DFT results

| Compound | Symmetry | Functional | Remark | Formation energy [eV/atom] |
|---|---|---|---|---|
| Cl3 Li1 Zn1 | #36 | PET-OMat-S (machine-learned potential) | doubtful: it includes the strain energy of another functional's geometry | -1.57 |
| Mg5 Y1 | #123 | optPBE-vdW | - | -0.04 |
| InSb4Te7 | P-3m1 | r2SCAN+rVV10 | - | -0.17 |
| Fe1 Li4 N2 | #71 | PBEsol | - | -0.31 |